Crystal	System	Functional	Remark	Result
isolated slab of 10 cation layers cleaved from bulk rutile GeO2 (P42/mnm) along the (001) plane	2×2 cell, with 4 H2O taken up on each face per 78 Å² cell	r2SCAN+rVV10	not checked against measurements	layer-resolved ECoN averaged over both slab faces, cation layer 1 from the surface 4.8; layer-resolved ECoN averaged over both slab faces, cation layer 2 from the surface 5.9; layer-resolved ECoN averaged over both slab faces, cation layer 3 from the surface 6.0; layer-resolved ECoN averaged over both slab faces, cation layer 4 from the surface 6.0; layer-resolved ECoN averaged over both slab faces, cation layer 5 from the surface 6.0
4-cation-layer free-standing (110) slab of α-PbO2-structured TiO2 (Pbcn)	indexed on a 4.5 × 5.5 × 4.9 Å cell, with 2 HF taken up on each face per 35 Å² cell	r2SCAN+rVV10	not checked against measurements	layer-resolved ECoN averaged over both slab faces, cation layer 1 from the surface 5.4; layer-resolved ECoN averaged over both slab faces, cation layer 2 from the surface 5.6
c-ZrO2 (110) slab in vacuum (Fm-3m, 8 cation layers)	with 3 H2O taken up on each face per 36 Å² cell	r2SCAN+rVV10	not checked against measurements; the film left that phase as it relaxed, and what it became depends on the search; some molecules are loosely bound and turn easily; sensitive to the arrangement of H	effective coordination number in cation layer 1, counted from the surface with the higher vacuum level 6.1; effective coordination number in cation layer 2, counted from the surface with the higher vacuum level 6.5; effective coordination number in cation layer 3, counted from the surface with the higher vacuum level 6.7; effective coordination number in cation layer 4, counted from the surface with the higher vacuum level 6.7; effective coordination number in cation layer 5, counted from the surface with the higher vacuum level 6.7; effective coordination number in cation layer 6, counted from the surface with the higher vacuum level 6.7
freestanding (101)-oriented Hf0.5Zr0.5O2 thin film 8 cation layers thick, cut from the ferroelectric orthorhombic Pca2_1 phase	polar axis c, Hf and Zr in alternate planes, with 1 HCl taken up on each face per 37 Å² cell	r2SCAN+rVV10	not checked against measurements; it may have no barrier to the lower form; only metastable	effective co-ordination number of cation layer 1, counting inwards from the face with positive bound polarisation charge 5.8; effective co-ordination number of cation layer 2, counting inwards from the face with positive bound polarisation charge 6.4; effective co-ordination number of cation layer 3, counting inwards from the face with positive bound polarisation charge 6.6; effective co-ordination number of cation layer 4, counting inwards from the face with positive bound polarisation charge 6.5; effective co-ordination number of cation layer 5, counting inwards from the face with positive bound polarisation charge 6.4; effective co-ordination number of cation layer 6, counting inwards from the face with positive bound polarisation charge 6.5
a free-standing (0001) film of 10 cation layers cut from wurtzite (P63mc) ZnO	2×2 cell, with 1 × (O²⁻ added on the positive face and O²⁻ taken off on the negative face) per 36 Å² cell	r2SCAN+rVV10	not checked against measurements; the relaxation didn't fully converge	effective co-ordination number of cation layer 1, counting inwards from the face with positive bound polarisation charge 3.7; effective co-ordination number of cation layer 2, counting inwards from the face with positive bound polarisation charge 4.0; effective co-ordination number of cation layer 3, counting inwards from the face with positive bound polarisation charge 4.0; effective co-ordination number of cation layer 4, counting inwards from the face with positive bound polarisation charge 4.0; effective co-ordination number of cation layer 5, counting inwards from the face with positive bound polarisation charge 4.0; effective co-ordination number of cation layer 6, counting inwards from the face with positive bound polarisation charge 4.0
Pmn21-HfO2 (polar orthorhombic) as a freestanding (011) slab 5 cation layers thick	indexed on a 3.4 × 5.1 × 3.8 Å cell, with 1 HF taken up on each face per 43 Å² cell, faces named by its polarization as cut	r2SCAN+rVV10	not checked against measurements; the film left that phase as it relaxed, and what it became depends on the search	effective co-ordination number of cation layer 1, counting inwards from the face with positive bound polarisation charge 6.2; effective co-ordination number of cation layer 2, counting inwards from the face with positive bound polarisation charge 6.7; effective co-ordination number of cation layer 3, counting inwards from the face with positive bound polarisation charge 6.6; effective co-ordination number of cation layer 4, counting inwards from the face with positive bound polarisation charge 6.6; effective co-ordination number of cation layer 5, counting inwards from the face with positive bound polarisation charge 6.2